First-principles data

formula; theory; remark; k_ex per path, adatom ↔ surface atom (T = 25 °C) [s⁻¹]; k_ex per path, adatom ↔ surface atom (T = 100 °C) [s⁻¹]; k_ex per path, adatom ↔ surface atom (T = 250 °C) [s⁻¹]; k_ex per path, adatom ↔ surface atom (T = 400 °C) [s⁻¹]
a single V adatom on Cu(100); transition-state theory on PBEsol with r2SCAN+rVV10's prefactor; "the same calculation in r2SCAN+rVV10 missed its lab check on barriers; the prefactor is assumed, and may be tenfold off"; 0.0041; 4.0; 10000; 810000